Computed values

the gas-phase reaction As(NEt2)3 + NH3 → As(NH2)(NEt2)2 + HNEt2 | PBE0-D3(BJ) | magnitude of the imaginary vibrational frequency at the first-order saddle point 185 cm-1 | N-H distance of the breaking bond at the TS 1.557 Å | As-N distance of the breaking bond at the TS 2.089 Å | N···H separation in the TS structure for the nascent bond 1.100 Å | As···N separation in the TS structure for the nascent bond 2.355 Å
asymmetric 22.6° grain boundary (13 -11 3)/(7 13 -9) (Σ13) in fluorite NiSi2 | PBEsol + Landauer transport (remark: the same calculation in r2SCAN missed its lab check on pure metals' clean boundaries; a form of nearly equal energy has another resistance) | area-normalized resistance 2.39 fΩ m² | average reflection probability R for electrons incident from the (13 -11 3) grain 58.1 % | average reflection probability R for electrons incident from the (7 13 -9) grain 59.7 % | areal Landauer conductance 0.2469 ×10¹⁵ S/m²
bond cleavage in gaseous MnBr2⁻ yielding MnBr⁻ and a neutral Br atom | ωB97M-V//ωB97X-D3(BJ) (remark: not checked against measurements) | fragmentation energy at 0 K 4.03 eV
gas-phase reaction HfI4 + HF → HfFI3 + HI | ωB97M(2)//PBE0-D3(BJ) | ΔH_rxn at 298 K -26.5 kJ mol⁻¹
[MnF3(OH)]²⁻ anion in water, tetrahedral, sextet | ωB97M-V/SMD//B3LYP-D4 with no outer waters | IAO charge on Mn 1.42 e | mean IAO ligand charge ⟨q(F)⟩ -0.86 e | IAO fragment charge of the hydroxido ligand -0.83 e | IAO charge on the most positive H 0.363 e | Mn atomic spin density 4.75
CBr⁻ + Br dissociation channel of electron attachment to an isolated CBr2 molecule | B2GP-PLYP-D3(BJ)//ωB97X-D3(BJ) (remark: not checked against measurements) | Eth (thermochemical, 0 K) 1.16 eV
non-crystalline HfO2 layer over a non-crystalline InGa3Zn2O8 underlayer, O atom (bonded to 2 Ga at 1.87 to 1.89 Å, 1 Zn at 2.13 Å and 1 In at 2.48 Å; 2.8 Å from the defect's centre; 5.0 Å into the amorphous InGa3Zn2O8 from the interface) at an O vacancy (charge +2; 2.5 Å into the amorphous InGa3Zn2O8 from the interface) in a stack | HSE06 ΔSCF (remark: atoms' shifts narrowly missed their lab check; one small model of the interface; includes a wider rearrangement of the stack) | O 1s binding energy shift relative to the average inside the defect-free amorphous InGa3Zn2O8 1.07 eV
Cu2O(100) surface bearing 5.6 bridging OH groups per nm², representing the native oxide of copper, tetrakis(dimethylamido)hafnium adsorbed on a full inhibitor layer of acetylacetone (enol) (bound by Hacac + OH* → C5H7O2* + H2O; 2.8 per nm²), slab cell with a surface area of 1.43 nm² | optB88-vdW//r²SCAN+rVV10 (remark: not checked against measurements) | ΔE_ads for the molecularly adsorbed state (negative = stable) -0.79 eV
Na-Ga co-doped wurtzite ZnO with 8.33% Na and 8.33% Ga on the cation sites, unstressed, disorder represented by a single Zn40Na4Ga4O48 quasirandom cell | DFT (r2SCAN) (remark: not checked against measurements) | electromechanical coupling factor kt² 9.0 %
dissociation of adsorbed cyclo[C(CH3)CH2CH2CH2CH] into cyclo[C(CH3)CH2CH2CHCH]* and H* on Ru(0001) | RPBE//rev-vdW-DF2 (remark: the reactant is unbound in this method, so this means little) | activation energy from the adsorbed reactant 0.29 eV
InGaZnO4 in a low-density amorphous state at 4.75 g/cm³, O atom (bonded to 4 In; 2.49 Å from the defect) at an O vacancy holding two H (charge 0; as two H on metals; the missing O was bonded to 2 In and 1 Ga; nearest metals Ga at 1.9 Å, In at 2.3 Å, In at 2.3 Å, In at 3.5 Å and Zn at 4.0 Å) | DFT (r2SCAN) (remark: not checked against measurements; a learned potential made the glass; with the core hole its sign may differ) | initial-state oxygen 1s core-electron binding energy minus its mean value in the film without defects 0.51 eV | initial-state ΔBE(O 1s) vs. the same atom without the defect 0.33 eV
amorphous In-Ga-Zn-O (In:Ga:Zn = 5:1:6), H atom (neighbours Zn at 1.78 Å (which has 4 O), Zn at 1.91 Å (4 O), In at 2.09 Å (5 O), Zn at 2.15 Å (5 O); nearest O at 2.14 and 2.27 Å) with the most spin in its sphere at interstitial H (charge 0; as H on metal; nearest metals Zn at 1.8 Å, Zn at 1.9 Å, In at 2.1 Å, Zn at 2.1 Å and In at 3.2 Å) | DFT (r2SCAN) (remark: a learned potential made the glass; the structure isn't a minimum in HSE06; this form is never the stable one in HSE06) | isotropic part of the ¹H hyperfine tensor 681 MHz | ¹H hyperfine interaction along the principal axis of weakest coupling 677 MHz | principal ¹H hyperfine coupling constant of intermediate magnitude 681 MHz | principal value of A(¹H) with the largest magnitude 684 MHz
amorphous In-Ga-Zn-O (In:Ga:Zn = 1:3:2), Zn atom (bonded to 4 O at 1.93 to 2.09 Å), quenched structure 1, no defects | HSE06 on r²SCAN geometries (remark: such values missed their lab check; a learned potential made the glass; the sign means little, as η is near 1) | ⁶⁷Zn quadrupole coupling constant (C_Q) 19.6 MHz
SiH3 on β-Si3N4(0001) with surface coverages of 6.0 NH2/nm² and 6.0 NH/nm², intact molecule, surface coverage 0.67 nm^-2 | r²SCAN+rVV10 | smallest interatomic distance between non-bonded adsorbate Si and surface N atoms 3.24 Å | largest Δr(Si–H) upon adsorption 0.006 Å
amorphous SiO2 with 4.1 OH groups/nm², Si atom (in SiH; bonded to H, and to 3 O of the surface) of the adsorbed product of the step O-H* + (O)2SiHCl* → (O)3SiH* + HCl (earlier: SiHCl3 binds at O-H and loses Cl as HCl, then the grafted group loses Cl as HCl to another O-H), at a coverage of 0.69/nm² | PBEsol ΔSCF on r²SCAN+rVV10 geometries (remark: not checked against measurements; one small patch, and a learned potential made the glass; the surface is metastable, as it has a lower form; the product may have lower forms) | Si 2p3/2 XPS chemical shift with respect to Si bound to H and 3 Cl in gas-phase SiHCl3 -0.86 eV
amorphous In-Ga-Zn-O (In:Ga:Zn = 3:2:1), Ga atom (bonded to 4 O; 3.71 Å from the defect) at an O vacancy (charge 0; the missing O was bonded to 3 In and 1 Ga; nearest metals Ga at 1.4 Å, In at 1.8 Å, In at 2.3 Å, In at 2.9 Å and Ga at 3.7 Å) | DFT (r2SCAN) (remark: not checked against measurements; a learned potential made the glass; the structure isn't a minimum in HSE06; with the core hole its sign may differ) | initial-state gallium 1s core-electron binding energy minus its mean value in the film without defects -0.05 eV | initial-state ΔBE(Ga 1s) vs. the same atom without the defect -0.18 eV